Q: What does PBEsol on HSE06 geometries give for Pt on Si's site next to S on Si's site in diamond cubic Si in Fd-3m (charge +1, spin 1/2, about C1 symmetry, nucleus: Pt with 3 Si at 2.33 to 2.35 Å and 1 S at 2.45 Å, part of the defect and with the most spin) (remark: transition-metal guests' couplings missed their lab check; the orbital term is left out, and may be large)?
A: The b(¹⁹⁵Pt) (A∥ = a_iso + 2b) is 181 MHz.

Task: estimate the r²SCAN+rVV10 result for the band of the antisymmetric N-H stretch of hydrogen-bonded NH2 bonded to Al (one mode per cell) at the reacting site before the step N-H* + N-Hf(NH2)3* → (N)2Hf(NH2)2* + NH3 (earlier: HfCl4 binds at N-H and loses Cl as HCl, then NH3 replaces the grafted group's Cl with NH2, releasing HCl (three times)) on AlN(10-10) passivated with one NH2 group on every outermost Al and one H atom on every outermost N (computational cell 0.9 nm² in area) (remark: not checked against measurements).
Answer: surface-normal component of the infrared intensity per cell 0.2 km/mol

Q: What does LAK on r²SCAN geometries give for an O atom (bonded to 2 In and 1 Zn at 1.94 to 2.17 Å) in non-crystalline In–Ga–Zn oxide with [In]:[Ga]:[Zn] = 2:1:1 (quenched sample no. 8, free of defects) (remark: such values missed their lab check; a learned potential made the glass)?
A: The ¹⁷O quadrupolar coupling constant C_Q is 4.15 MHz.

Task: estimate the DFT (r2SCAN) result for P migration by the interstitial mechanism in CoSi2 in Fm-3m (at rest P takes a site of Co and pushes that atom out, at the highest saddle for diffusion in three dimensions, P next to 3 Si and 3 Co, host Si displaced off the lattice sites).
Answer: vibrational quantum of P for the lower of two modes orthogonal to the reaction coordinate (rigid host) 48 meV and energy ħω of the higher of the two P modes transverse to the diffusion path (frozen lattice) 63 meV

Q: What does DFT (r2SCAN) give for a Zn atom (bonded to 4 O; to 5 O without the defect; 3.85 Å from the defect) at an O vacancy holding two H (charge +2; as one H on metal and a hydroxyl; the missing O was bonded to 3 Ga; nearest metals Ga at 1.6 Å, Ga at 2.6 Å, Ga at 3.0 Å, Ga at 3.3 Å and Ga at 3.3 Å) in amorphous Ga-Zn oxide (Ga:Zn = 5:1) (remark: not checked against measurements; a learned potential made the glass; without the cell's charged background, about 0.2 eV higher per unit of positive charge; with the core hole its sign may differ)?
A: The initial-state Zn 1s core-level binding energy shift relative to the Zn average in the defect-free film is -0.16 eV and the Zn 1s binding energy shift in the initial-state approximation, relative to the same atom without the defect is 0.07 eV.

Task: estimate the dielectric-dependent r²SCAN hybrid on r²SCAN geometries result for As_Ge at the perfect screw dislocation in germanium in Fd-3m, cubic (Burgers vector 1/2⟨110⟩, line along ⟨110⟩, core structure: glide set, reconstructed with a double period, one defect per 16.1 Å of line) (remark: the same calculation in r2SCAN missed its lab check in Si; the clean core has a lower form, which was corrected for; an electronic state is unsure).
Answer: defect–dislocation binding energy (>0 attractive), Fermi level 48% up the band gap, core charge 0, bulk charge +1 0.23 eV

Q: What does r²SCAN on r²SCAN+rVV10 geometries give for an F atom (bonded to Hf; one of 4 alike) of intact adsorbed HfF4 on a-SiO2 with 2.1 OSiMe3/nm² and 2.1 OH/nm² (θ = 0.69 nm⁻²) (remark: one small patch, and a learned potential made the glass; the surface is metastable, as it has a lower form)?
A: The net Bader charge of the fluorine atom in the ground state is -0.74 e, the final-state Bader charge of F, including the core-hole charge is 0.02 e, the ΔN_Bader of the adsorbate (core-hole state minus ground state, overestimates charge transfer) is 0.10 and the range (max − min) of F 1s shifts over like atoms in the initial-state approximation is 0.24 eV.

Task: estimate the HSE06 on r²SCAN geometries result for the Te knock-on in diantimony tritelluride (tetradymite-type host, struck atom bonded to 3 Sb, 140-atom supercell, 0 K, lattice from r2SCAN+rVV10, kick about 3° from [000-1], 121° from a neighbour bond, straight-line path 2.2 Å from the Sb atom 4.8 Å ahead, one MD trajectory after a 10.9 eV recoil) (remark: not checked against measurements).
Answer: maximum potential energy along the trajectory relative to the perfect crystal 8.46 eV

Task: estimate the HSE06 on r²SCAN geometries result for an O atom (bonded to 4 In; 3.26 Å from the defect) at interstitial H (charge -1; as H on metal; nearest metals In at 1.7 Å, Ga at 2.6 Å, In at 2.8 Å, In at 3.0 Å and In at 3.4 Å) in In-Ga-O in the amorphous phase (In:Ga at. ratio 2:1) (remark: such values missed their lab check; a learned potential made the glass; usually not the lowest form at this charge; includes a lasting rearrangement of the glass).
Answer: ¹⁷O quadrupolar coupling constant C_Q 4.06 MHz

Task: estimate the ωB97M-V/SMD//B3LYP-D4 result for the aqueous cleavage of the B-N bond of B(NH2)2-NHB(NH2)2 (a cluster model of boron nitride) by acid hydrolysis with H3O⁺ (3 further explicit waters, etchant at 1 mol/L, associative path) (remark: this method missed its lab check; the change with temperature is unreliable; probably overstates the barrier, as another protonated group would leave first).
Answer: free energy of activation ΔG_act (80 °C, max. rise from reactants or any prior minimum) 50.3 kJ/mol, log10 of the reaction rate per bond in 1/s from the Eyring equation at 80 °C with 1 M etchant 5.4, free energy of activation ΔG_act (160 °C, max. rise from reactants or any prior minimum) 52.3 kJ/mol and log10 of the reaction rate per bond in 1/s from the Eyring equation at 160 °C with 1 M etchant 6.6

Task: estimate the r²SCAN+rVV10 result for an unsupported (111) nanosheet comprising 6 cationic layers of m-HfO2 (P21/c) (clean surfaces, 1 substitutional Al_Hf and 1 H interstitial in a 49 Å² lateral cell, dopants in the outermost cation layer) (remark: not checked against measurements).
Answer: average effective coordination number of Al 4.8, avg. bond length (Al) 1.889 Å, mean QTAIM charge of Al 2.50 e, minimum Al–H distance 2.62 Å and average change in bond vectors far from the dopants 0.01 Å

Q: What does ωB97X-D3(BJ) give for the transition state of the gas-phase protolysis SnH3(CH3) + H2 → SnH4 + CH4 (singlet path)?
A: The imaginary-mode wavenumber (magnitude) is 2016 1/cm, the Sn–H distance for the extra bond between the two reactants is 1.92 Å, the Mayer bond order of the additional Sn–H bond between the two reactants is 0.28 and the Hirshfeld charge of the first reactant fragment is 0.11 e.

Task: estimate the DFT (r2SCAN) result for an O atom (neighbours Zn at 1.86 Å (which has 4 O), Zn at 1.93 Å (4 O), In at 2.08 Å (4 O); 2.63 Å from the defect) at an O vacancy holding one H (charge -1; as H on metal; the missing O was bonded to 1 In, 1 Ga and 1 Zn; nearest metals Ga at 1.6 Å, Zn at 1.7 Å, In at 2.5 Å, Zn at 3.2 Å and Ga at 3.2 Å) in non-crystalline In–Ga–Zn oxide with [In]:[Ga]:[Zn] = 1:2:1 (remark: such values missed their lab check; a learned potential made the glass; metals trap two of the electrons, and in HSE06 such forms are almost never as stable as charge +1).
Answer: ¹⁷O quadrupolar coupling constant C_Q 4.47 MHz and quadrupolar asymmetry parameter ηQ 0.27

Task: estimate the HSE06-D3(BJ)//r²SCAN+rVV10 result for the reaction Al* + 3 F* + 3 Hacnac(g) → Al vacancy + Al(acnac)3(g) + 3 HF(g) (acnac = 4-iminopent-2-en-2-olate) at a top Al atom (originally bonded to 3 O and 3 F) on fluorinated α-Al2O3(0001) with 15.3×10¹⁴ F/cm² (periodic surface cell, 1.37 nm² in area) (remark: r2SCAN+rVV10 missed its lab check on which materials etch).
Answer: overall reaction energy, normalized per atom removed 4.15 eV

Task: estimate the result of a collision-limit estimate on ωB97M(2)//PBE0-D3(BJ) for the gas-phase reaction Sn(iPr-amd)2 → Sn(iPr-amd) + iPr-amd (iPr-amd: N,N'-diisopropylacetamidinato) (remark: not checked against measurements).
Answer: upper limit of log10 k∞ (k∞ in s⁻¹) at 400 °C -2.0

Q: What does DD-PBE0 on HSE06 geometries give for Ir incorporated on the Ga sublattice (Ir_Ga) in wurtzite gallium mononitride in P63mc, hexagonal (charge +1, spin 1/2, about Cs symmetry, nucleus: Ga with 4 N at 1.94 to 1.98 Å, 3.26 Å from the atom with the most spin, mean of 2 alike)?
A: The ⁶⁹Ga quadrupolar coupling constant CQ is 11.2 MHz and the Voronoi spin population of the atom is 0.005 electrons.

Q: What does hybrid DFT (HSE06) give for the Be-vacancy pair (Be_Ga–v_O) in beta-gallium sesquioxide in C2/m, monoclinic (Ga site: 6-fold O coordination, mean distance 2.00 Å, O site: 3-fold Ga coordination, mean distance 1.87 Å, net moment 1 μB (q = 0) and 0 μB (q = -1), metastable geometry for q = 0) (remark: one charge is never the lowest (negative U))?
A: The generalized coordinate change ΔQ, charge states 0/-1 is 3.16 amu^½ Å and the max. atomic displacement, 0/-1 is 0.24 Å.

Task: estimate the DFT (r2SCAN) result for interstitial H (charge +1) in Ga-Zn-O in the amorphous phase (Ga:Zn at. ratio 1:5) (remark: not checked against measurements; a learned potential made the glass; with the core hole its sign may differ; some sites include a lasting rearrangement of the glass).
Answer: initial-state O 1s ΔBE scatter (1σ) among 28 sites, each averaged over O within 4 Å of the defect excluding hydroxyl O, relative to the same atoms without the defect 0.08 eV

Task: estimate the TASK result for the O interstitial at SiO2/4H-SiC interfaces on the two polar faces (interface 1, SiO2 against the Si face ((0001)) of 4H-SiC, 7.2 Å into the 4H-SiC, bonded to 1 C and 2 Si when charged +2, to 4 Si when charged -2) (remark: one site in one model; one charge is only metastable; its depth differs with its charge; the same calculation in HSE06 missed its lab check).
Answer: trap energy ET − EV for the +2/+1 transition, with EV of 4H-SiC -0.40 eV and trap energy ET − EV for the +1/0 transition, with EV of 4H-SiC -0.15 eV

Task: estimate the r²SCAN+rVV10 + harmonic transition-state theory on rescaled rev-vdW-DF2 geometries and vibrations result for outdiffusion of carbon at the ScSi(010) surface with Sc termination (axes c < a < b, 1.7 C atoms/nm², from its most stable site 2.15 to 4.3 Å deep to that up to 2.15 Å deep) (remark: not checked against measurements; run without spin, though it may be magnetic).
Answer: log₁₀ rate constant (s⁻¹) at 200 °C -4.5, log₁₀ rate constant (s⁻¹) at 300 °C -1.5 and log₁₀ rate constant (s⁻¹) at 400 °C 0.7

Task: estimate the RPBE//rev-vdW-DF2 result for the reaction HfCp2(NH)Cl* → Hf(HCl)Cp2N* on Hf/N-terminated HfN(100) (remark: the barrier may be far too high, as the path may not begin at the reactant's lowest pose; the path's real top is probably higher; probably too high; only an estimate, as no saddle converged; a reactant or product has no intact minimum).
Answer: activation energy from the adsorbed reactant 2.88 eV

Q: What does ωB97M-V with measured sublimation enthalpies and rev-vdW-DF2's formation energy of the solid give for the reaction Ti(C6H6)2(g) + 2 SiH4(g) → TiSi2(s) + C6H6(g) + 3 C2H4(g) + H2(g) (remark: this method missed its lab check)?
A: The ΔH_298K for the reaction is -2.09 eV.

Task: estimate the r²SCAN ΔSCF result for the B-Be pair (B_C–Be_Si) in 4H-carborundum (4H polytype, charge -1, on the C site with 4 Si at 1.89 Å and the Si site with 4 C at 1.89 to 1.90 Å, atom: Be with 3 C at 1.80 Å, part of the defect) (remark: such values missed their lab check, which had only other elements; functionals differ on Be's initial-state shifts).
Answer: Be 1s initial-state CLS vs. Be_Si (q = -2) 0.84 eV and core-hole screening contribution to the Be 1s binding-energy shift with respect to substitutional Be_Si with charge -2 0.22 eV

Task: estimate the LAK with a full core hole on r²SCAN geometries result for an O atom (neighbours Zn at 2.01 Å (which has 4 O), In at 2.04 Å (6 O), Zn at 2.07 Å (4 O), In at 2.11 Å (6 O)) in In-Zn-O in the amorphous phase (In:Zn at. ratio 5:1) (undefected host, quenched structure no. 6, broadening width 1 eV, energies corrected to reproduce the experimental peak in ZnO) (remark: such values missed their lab check; a learned potential made the glass).
Answer: O K-edge absorption onset at a cross section of 0.25 Mb 531.79 eV, center of gravity of the O K-edge absorption from 528 to 548 eV 538.44 eV, energy position of peak 1 of 3 in the O K-edge X-ray absorption near-edge structure 533.4 eV, O K-edge absorption peak energy (2nd of 3 peaks) 535.9 eV and oxygen K-edge NEXAFS peak position (3rd peak out of 3) 539.3 eV